DFT results

Within ωB97X-D3(BJ), gaseous RuCl(CO)3 (name: tricarbonylchlororuthenium) is found to have a Ru-Cl distance of 2.348 Å, a shortest Ru-C distance (center to ligand) of 1.881 Å, a longest Ru-C distance (center to ligand) of 1.974 Å, a smallest C-Ru-C angle of 92 degrees, a largest C-Ru-C angle of 175 degrees and a smallest C-Ru-Cl angle of 88 degrees. the homogeneous gas reaction RuCl₄ + SiH₃ → RuCl₃ + SiH₃Cl (abstraction route) was studied in ωB97X-D3(BJ) (remark: a ground state's spin is unsure), where its Ru-Cl distance (reacting bond in the first reactant) equals 2.16 Å, its Ru-Cl Mayer bond order (reacting bond in the first reactant) equals 1.10 and its Hirshfeld charge on the Ru in the first reactant equals 0.51 e. Within ωB97X-D3(BJ), the reactant complex of the gas-phase ligand exchange RuCl2(CO)3 + Si2H6 → RuHCl(CO)3 + SiH3SiH2Cl (singlet) is found to have a Ru-Cl distance (bond that the reaction breaks) of 2.38 Å, a Ru-Cl Mayer bond order (bond that the reaction breaks) of 0.80, a Si-H distance (bond that the reaction breaks) of 1.58 Å, a Si-H Mayer bond order (bond that the reaction breaks) of 0.53, a Ru-H distance (bond that the reaction forms) of 1.74 Å and a Ru-H Mayer bond order (bond that the reaction forms) of 0.37. The substitutional Ru-Cl pair (both on Cu sites) in copper (Cu) (#225) (108-atom host supercell) was studied in r2SCAN, where its Ru-Cl distance (in the most stable configuration found) equals 4.49 Å. Within ωB97X-D3(BJ), gaseous RuCl(NH2)⁻ (quartet, anion of: amidochlororuthenium) is found to have a Ru-Cl distance of 2.333 Å, a Ru-N distance of 2.012 Å and a Cl-Ru-N angle of 179 degrees. the reactant complex of the gas-phase ligand exchange RuCl4 + SiH3N(CH3)2 → Ru(N(CH3)2)Cl3 + SiH3Cl (singlet) was studied in ωB97X-D3(BJ), where its Ru-Cl distance (bond that the reaction breaks) equals 2.20 Å, its Ru-Cl Mayer bond order (bond that the reaction breaks) equals 1.02, its Si-N distance (bond that the reaction breaks) equals 1.81 Å, its Si-N Mayer bond order (bond that the reaction breaks) equals 0.82, its Ru-N distance (bond that the reaction forms) equals 2.24 Å and its Ru-N Mayer bond order (bond that the reaction forms) equals 0.39.